Task: estimate the DFT (LDA) result for neutral antisite molybdenum on the selenium sublattice (Mo_Se) in a sheet of MoSeTe (36-atom cell, from the pure elements) (remark: doubtful: it includes the strain energy of another functional's geometry).
Answer: defect formation energy 5.58 eV

Task: estimate the DFT-PBE result for a neutral missing niobium atom (v_Nb) in NbP in I4_1md (36-atom cell, P-rich) (remark: doubtful).
Answer: defect formation energy 2.40 eV

Task: estimate the PET-OMat-S (machine-learned potential) result for neutral carbon at an interstitial site (C_i) in A15 GeNb3 in Pm-3n (32-atom cell, Nb-rich).
Answer: defect formation energy 1.36 eV

Task: estimate the rev-vdW-DF2 result for a neutral missing chlorine atom (v_Cl) (site 2 of 3) in Cl3Cr in P3_212 (24-atom cell, Cl-rich).
Answer: defect formation energy 2.74 eV

Q: What does DFT-r2SCAN give for a neutral O vacancy (site 4 of 4) in Y2TaNbO8 in P2 (24-atom cell, from the pure elements) (remark: doubtful: it includes the strain energy of another functional's geometry)?
A: The defect formation energy is 6.52 eV.

Q: What does DFT-PBEsol give for neutral antisite arsenic on the indium sublattice (As_In) (site 2 of 4) in ordered In0.8Ga0.2As0.8Sb0.2 in Cm (30-atom cell, from the pure elements)?
A: The defect formation energy is 1.64 eV.

Q: What does DFT-PBE give for a neutral missing zirconium atom (v_Zr) in BaO3Zr in I4/mcm (30-atom cell, from the pure elements)?
A: The defect formation energy is 16.10 eV.

Task: estimate the DFT-PBE result for a neutral missing oxygen atom (v_O) (3-fold site) in GeHfO8SiSn in I-4m2 (24-atom cell, from the pure elements) (remark: doubtful: it includes the strain energy of another functional's geometry).
Answer: defect formation energy 2.86 eV

Task: estimate the SCAN result for a neutral H interstitial in Zr2As3Se in P4mm (24-atom cell, from the pure elements) (remark: doubtful: it includes the strain energy of another functional's geometry).
Answer: defect formation energy 1.09 eV

Q: What does DFT (LDA) give for a neutral missing titanium atom (v_Ti) in CNTi2 in R-3m (28-atom cell, from the pure elements) (remark: doubtful: it includes the strain energy of another functional's geometry)?
A: The defect formation energy is 6.60 eV.

Task: estimate the DFT-PBE result for neutral lithium at an interstitial site (Li_i) in ordered Hf0.5Ti0.5O2 in P-42_1m (24-atom cell, from the pure elements).
Answer: defect formation energy -1.06 eV

Q: What does DFT-PBEsol give for a neutral missing silicon atom (v_Si) in chalcopyrite As2BeSi (32-atom cell, from the pure elements) (remark: doubtful: the cell, or its vacuum, may be too small for this result)?
A: The defect formation energy is 2.56 eV.